Relaxed structures from a DFT study of a free-standing 0.61 nm diameter [10-10] nanowire of Ni2Al3 (P-3m1); 15 atoms per repeat

They can include metastable forms, forms that only their symmetry keeps from distorting, and reference structures, such as a clean host or a free molecule. Many lattices were held, and may come from another functional.

A wire (9 Al and 6 Ni atoms), relaxed in PBEsol:
15
Lattice="6.9292 0 0 0 16.3 0 0 -8.15 14.1162" pbc="T F F"
Al 1.086 2.251 5.442
Al 4.662 4.075 5.423
Al 1.086 5.899 5.442
Ni 2.374 4.075 6.214
Ni 5.787 2.173 6.333
Ni 5.787 5.977 6.333
Al 3.465 2.064 7.058
Al 0 4.075 7.058
Al 3.465 6.086 7.058
Ni 1.142 2.173 7.783
Ni 1.142 5.977 7.783
Ni 4.555 4.075 7.903
Al 5.843 2.251 8.674
Al 2.267 4.075 8.693
Al 5.843 5.899 8.674

A wire (9 Al and 6 Ni atoms), relaxed in r2SCAN:
15
Lattice="6.9292 0 0 0 16.3 0 0 -8.15 14.1162" pbc="T F F"
Al 4.661 4.075 5.433
Al 1.088 2.256 5.451
Al 1.088 5.894 5.451
Ni 2.369 4.075 6.215
Ni 5.785 2.173 6.334
Ni 5.785 5.978 6.334
Al 3.465 2.07 7.058
Al 0 4.075 7.058
Al 3.465 6.08 7.058
Ni 1.144 2.172 7.783
Ni 1.144 5.977 7.783
Ni 4.56 4.075 7.901
Al 5.841 2.256 8.665
Al 2.268 4.075 8.683
Al 5.841 5.894 8.665
